Q: What does HSE give for orthorhombic Ti2O3F2 (Immm, orthorhombic)?
A: The computed minimum direct band gap is 4.29 eV.

Q: What does r2SCAN+rVV10 give for the (02-21) trigonal AuSn2 surface (P-3m1, trigonal)?
A: The workfunction is 4.26 eV.

Task: estimate the r²SCAN result for tetragonal HfNb5Mo6 (P4/mmm, tetragonal).
Answer: ΔH_f -0.08 eV per atom

Q: What does HSE give for RbZn2InO4 (R-3m)?
A: The computed minimum direct band gap is 3.02 eV, the ρ is 5.98 g/cm^3 and the signed distance to the hull of all other phases (positive above) is 26 meV atom⁻¹.

Task: estimate the r2SCAN+rVV10 result for the (102) tetragonal ZnSiSe3 surface (I-42d, tetragonal) (remark: may be polar).
Answer: surface energy 0.65 J m⁻²

Task: estimate the r²SCAN result for layered perovskite Sr2Nb2O7 (Cmc21, orthorhombic).
Answer: hydrostatic charge constant (d_h) 6.9 pC/N, minimum principal strain per unit electric field along the polar axis -11.4 pC/N, maximum shear-mode piezoelectric charge coefficient 28.0 pC/N and highest piezoelectric coupling k² for thickness-shear vibration 7.9 %

Task: estimate the r²SCAN result for orthorhombic YBiO2Se (Cmcm, orthorhombic).
Answer: average volume per atom 18.0 Å³ per atom

Q: What does r²SCAN give for cubic MgHfF6 (Fm-3m, cubic)?
A: The average volume per atom is 15.7 Å³ per atom.

Task: estimate the GGA-PBEsol result for Li6C3Cl2 (C2/m).
Answer: ρ 1.52 g/cm^3 and signed distance to the hull of all other phases (positive above) 70 meV atom⁻¹

Q: What does phonons alone in r2SCAN, at 300 K give for rhombohedral Hf2HgC (R-3m, rhombohedral)?
A: The electron MFP at 300 K from r²SCAN is 6.9 nm.

Q: What does Boltzmann equation in r2SCAN+U give for PbNi2V2O8 (I41cd) (temperature: 300)?
A: The mean relative phonon linewidth at 300 K (r2SCAN+U) is 2.2 % and the r2SCAN+U coherence fraction κ_C/(κ_P + κ_C) at 300 K is 23 %.

Q: What does r2SCAN+rVV10 give for Li2TaNbIr2Ga2 (R3m)?
A: The bulk modulus K is 192 GPa.